Q: What does DFT-PBEsol give for GeSi2N4 (Pm)?
A: The mean nearest-neighbour (NN) distance of germanium for a coordination number of 4 is 1.813 Å.